DFT results

According to r²SCAN molecular dynamics, the recoil ejection of GeF from the surface of (100) germanium substrate, originally bare with buckled dimers in a p(2×2) pattern, that has taken up 4.7 × 10¹⁴ F atoms cm⁻² (kick along the outward normal to the group GeF as a whole, which has 3 Ge-Ge bonds to the surface and whose Ge lies 1.64 Å below the highest atom, 1.28 nm² cell at 0 K) (remark: not checked against measurements) has an outward translational energy of desorbed GeF (estimated, 6.046 eV recoil) of 0.06 eV, an outward translational energy of desorbed GeF (estimated, 6.379 eV recoil) of 0.44 eV and an outward translational energy of desorbed GeF (estimated, 6.942 eV recoil) of 0.96 eV.